First-principles data

## α-phase In2Se3 monolayer, at -1% biaxial strain, uniform polarization reversal at fixed lattice, starting with the fourfold metal below and sixfold above, s is the path length over all atoms
r2SCAN+rVV10 results
remark: not checked against measurements
height of the middle anion above the metals' mean at s = 1.9 Å: 0.14 Å
height of the middle anion above the metals' mean at s = 2.21 Å: 0.07 Å
height of the middle anion above the metals' mean at s = 2.53 Å: 0.00 Å